DFT results

## Ti-substituted Pbca Hf0.5Zr0.5O2 (antipolar orthorhombic), Ti/(all cations) = 6.25%, coherent with the (111) plane of the polar phase at 0% biaxial strain, in its own most stable orientation, one SQS supercell (Hf15Zr15Ti2O64)
GGA-PBEsol results
remark: not checked against measurements
energy relative to the polar orthorhombic Pca2_1 film: -10.6 meV per formula unit

## reaction AlCpCl* → Al(Cp)* + Cl* on Al/Rh-terminated RhAl(110)
RPBE//rev-vdW-DF2 results
remark: this method puts whole depositions too far uphill
reaction energy with each species adsorbed separately: -0.28 eV

## gaseous MoOCl(OH), name: chloro(hydroxo)oxomolybdenum
binary-encounter-Bethe (BEB) theory on Hartree-Fock orbitals with an ωB97M-V threshold results
remark: not checked against measurements; Hartree-Fock's electronic state may differ from DFT's
maximum total ionisation cross section by electron impact: 10.0 Å²
incident electron energy at maximum ionization cross section: 84 eV

## CH2NC on a ScSi(010) surface terminated by both Sc and Si atoms (indexed with c < a < b)
RPBE//rev-vdW-DF2 results
remark: the same calculation in rev-vdW-DF2 missed its lab check
formation energy taking CH4(g), NH3(g) and H2(g) as reference states: 3.84 eV

## amorphous Al2O3 surface with an OH density of 7.2 nm⁻², reaction O-[C4H12NSi]* + WF6 → O-WF5* + [C4H12NSi]F at a full inhibitor layer of bis(dimethylamino)dimethylsilane (bound by SiMe2(NMe2)2 + H* → SiC4H12N* + C2H7N; 1.8 per nm²), less one molecule per cell,, in-plane cell area 1.11 nm²
rev-vdW-DF2//r²SCAN+rVV10 results
remark: not checked against measurements; one patch of a glass that a learned potential made; other bonds change too; the slab has a lower form
ΔE_r for forming the adsorbed products from the non-interacting reactants: -1.08 eV
reaction energy from the separated reactants to the separated products: -0.57 eV

## amorphous InGaZnO_x (In/Ga/Zn molar ratio 3/1/2), Ga atom (bonded to 4 O; 2.53 Å from the defect) at an O vacancy holding one H (charge -1; as H on metal; the missing O was bonded to 3 In; nearest metals In at 1.5 Å, In at 2.2 Å, Ga at 2.5 Å, In at 2.7 Å and In at 3.5 Å)
HSE06 on r²SCAN geometries results
remark: such values missed their lab check; a learned potential made the glass; it may ionize in a larger cell; metals trap two of the electrons, and in HSE06 such forms are almost never as stable as charge +1; includes a lasting rearrangement of the glass
C_Q (e²qQ/h) of ⁷¹Ga: 29.1 MHz

## hydroxylated rutile SnO2(110), with 4.7 terminal OH and 4.7 bridging OH per nm², surface O atom (bonded to Sn, and to Mo of the adsorbate; 0.1 Å above the adsorbate-free surface's top heavy atom) beside the adsorbed product of the step O-H* + MoO2Cl2 → O-MoO2Cl* + HCl, surface coverage 0.78 nm⁻²
r²SCAN ΔSCF on r²SCAN+rVV10 geometries results
remark: its lab check passed, but had no case like this; the product may have lower forms
O 1s binding energy (referenced to the vacuum level of the adsorbate-free surface, calibrated to one measured line): 536.07 eV
O 1s BE shift from the substrate signal: 0.06 eV
initial-state contribution to the O 1s core-level shift relative to the substrate peak: -0.06 eV
final-state relaxation term in BE(O 1s) − BE(substrate O 1s): 0.12 eV

## H-free a-SiO_xC_y with 9 at.% C (cell composition Si42C10O64), reaction Si-C + H2O → Si-OH + H-C of one molecule with one Si-C bond, one representative site: d(Si–C) = 1.89 Å, attacked Si neighbors 3 O + 1 C, leaving C neighbors 4 Si, ∠Si–C–Si = 107°, 114°, 117° from this bond
r²SCAN+rVV10 results
remark: not checked against measurements; the glass is a bond-switching model
E(pre-reaction complex) − E(empty glass) − E(free molecule): -0.20 eV

## ion-pair production in the gas phase (e + SO(OH) → S(OH)⁺ + O⁻ + e)
ωB97M-V//ωB97X-D3(BJ) results
remark: not checked against measurements
thermodynamic threshold (T = 0 K): 12.91 eV

## alpha-cristobalite SiO2 (101) surface, single silanol coverage 4.9 /nm², reaction O-TaCl4* + NH3 → O-TaCl3(NH2)* + HCl (co-reactant's ligand exchange; following O-H* + TaCl5 → O-TaCl4* + HCl; the grafted Ta is bonded to one O and one OH of the surface), in-plane supercell area 1.63 nm²
RPBE//r²SCAN+rVV10 results
remark: not checked against measurements
adsorption energy before reaction (negative if bound): -1.17 eV
reaction energy from separated reactants to separated products: 0.06 eV
E(separated products, best site found) − E(separated reactants): 0.38 eV
energy of the adsorbed products relative to the separated reactants, before desorption: 0.28 eV
desorption energy E_des (gaseous product): -0.22 eV

## Si-terminated C54-TiSi2(111) slab with one Sc-for-Si substitution in its top atomic layer, cell edges a₀ < b₀ < c₀
rev-vdW-DF2 results
remark: this method missed its lab check on pure metals; the clean surface is partly reconstructed
ΔE_sub (Sc from Sc(s), Si to Si(s)): 0.07 eV
impurity segregation energy, E(this site) − E(same site type 4.4 Å deep): -0.85 eV

## Si dangling bond (two Si and one O back bonds) near the interface of HfO2 on Si(001) with a SiO2 interlayer, 0.6 Å into the Si from interface 1, the upper (001) face of Si against SiO2, total charge 0, reaction: Si• + H2S → Si-SH + H
RPBE results
remark: one path at one site in one model; the released atom ends up bonded, not free; not checked against measurements
energy of the initial state with respect to the neutral dangling bond plus free H2S: 1.72 eV
energy of the final state with respect to the neutral dangling bond plus free H2S: 0.75 eV

## gaseous As(CF3)2⁺, singlet, rearranged, cation of: bis(trifluoromethyl)arsenic
ωB97X-D3(BJ) results
zero-point energy E_ZP: 0.759 eV

## dissociative attachment of a free electron to SiHClBrI (gas phase, products SiClBrI⁻ and H)
CCSD(T)//ωB97X-D3(BJ) results
remark: not checked against measurements
thermodynamic threshold (T = 0 K): 0.62 eV

## gaseous FeF
r²SCAN-D4//PBE0-D3(BJ) results
remark: a ground state's spin is unsure
energy of the broken-symmetry quartet relative to the sextet: 28.3 kJ/mol

## Mg4 cluster on W(110), without surface reaction
RPBE results
remark: the same calculation in r2SCAN+rVV10 missed its lab check
energy of the heaped or upright form less the flat-lying form: 1.31 eV

## SiI2CH3 on Cu(111)
optB88-vdW//rev-vdW-DF2 results
remark: the same calculation in rev-vdW-DF2 missed its lab check; some starts fell apart, so it may be short-lived
E_form using CH4, SiH4, HI and H2 gases as references: -1.74 eV

## hydroxylated monoclinic HfO2(-111) surface (2.3 terminal OH/nm², 2.3 bridging OH/nm²), Cl atom (bonded to Hf; one of 2 alike) of intact adsorbed HfCl4, surface coverage 0.76 nm⁻²
r²SCAN on r²SCAN+rVV10 geometries results
remark: partly dissociated, with a bond stretched by over 18%; at best metastable, as a reacted form is lower; a bond of the surface opens
atoms-in-molecules (AIM) charge on Cl in the ground state: -0.62 e
QTAIM charge of Cl in the presence of the core hole, including the hole's charge: 0.08 e
core-hole-induced increase in the adsorbate's Bader electron count (overestimates CT): 0.17

## gaseous (tert-butyl)arsine (AsH2(tBu)), As atom (bonded to 2 H and C), isolated molecule
r²SCAN ΔSCF on r²SCAN+rVV10 geometries results
remark: its lab check passed, but lacked some of these elements; its calibration, in a metal, may not carry over
As 3d5/2 ionization potential (IP, relative to vacuum, aligned to one experimental line): 47.93 eV

## SiCl2CH3(a) → CH3(a) + SiCl2(a), CoSi(100), Co/Si termination
r²SCAN+rVV10//rev-vdW-DF2 results
remark: the same calculation in rev-vdW-DF2 missed its lab check; the slab's lower magnetic state isn't used
activation energy from the adsorbed reactant: 0.88 eV

## cubic diamond (carbon), germanium–vacancy defect pair (Ge_C–Va_C), spin-polarized, total moment 1 μB at charge state +1 and 2 μB at charge state 0
r2SCAN meta-GGA results
remark: such energies were too low in their lab check
vertical luminescence energy for conduction-band electron capture, initial defect charge +1: 4.13 eV
vertical photoionisation energy for electron release from charge state 0: 4.19 eV
photon energy of vertical emission on hole capture at charge 0, if radiative: 0.17 eV
vertical optical ionization energy, hole to the valence band, initial charge state +1: 0.23 eV

## isolated Sc⁰–Sr⁰ atom pair, lowest-energy state found, zero impact parameter, as a function of c.m. collision energy
scalar-relativistic MP2 results
remark: not checked against measurements
minimum approach distance at an energy of 10 eV: 1.718 Å
minimum approach distance at an energy of 30 eV: 1.399 Å
minimum approach distance at an energy of 100 eV: 1.078 Å
minimum approach distance at an energy of 300 eV: 0.817 Å
minimum approach distance at an energy of 1000 eV: 0.561 Å

## a-Si3N4 (4.3 F nm⁻², 4.3 NH nm⁻²), etch step (*N)SiF3 + H2O(g) → *NH + SiF3(OH)(g) (H2O breaking the last Si-N back bond; once the site has reacted with 2 HF), Si site with initial Si-F bond lengths of 1.57, 1.57 and 1.58 Å and Si-N of 1.68 Å, cleavage of the 1.68 Å bond, 1.16 nm² surface cell
r²SCAN+rVV10 results
remark: its edge-sharing tetrahedra may be unusually reactive; one patch of a glass that a learned potential made; one site of one small amorphous model; the reference surface relaxed to a lower form; the surface is metastable, as it has a lower form
equilibrium length of the product's new N-H bond: 1.01 Å

## free-standing (001) slab of polar orthorhombic (Pca21) ZrO2 with 6 cation layers, c as the polar axis, each termination takes up 1 H2O per cell of area 27 Å², terminations named for their as-cleaved polarity
r²SCAN on r²SCAN+rVV10 geometries results
remark: not checked against measurements
energy of the parent bulk crystal relative to the bulk monoclinic (P21/c) phase: 50.0 meV per cation